NbSiCSn in P3m1 by PET-MAD-S 1.6 (machine-learned potential) -> cell volume per atom 17.5 Å³/atom
Zn4HfGeSi2N8 in P1 by PET-OMat-S (machine-learned potential) -> cell volume per atom 11.6 Å³/atom
CuAu-ordered GaP0.5As0.5, (001) biaxial strain, ε = -3% by DFT (PBE) -> cell volume per atom 21.8 Å³/atom
AlGa2P3 in P3m1 by r2SCAN meta-GGA -> cell volume per atom 20.4 Å³/atom